According to SOGGA11-X, MgHg4S5 [#156] (P3m1 order with 10% unlike pairs) has a calculated bandgap energy of 2.50 eV.

At the TM level, TaMnPt6 [#123] (remark: doubtful: it includes the strain energy of another functional's geometry) shows a formation energy per atom of -0.58 eV/atom.